## Ta3Nb3V2Ir8Ge8 (space group P-4)
r²SCAN results
shear modulus: 82 GPa
Young's modulus: 218 GPa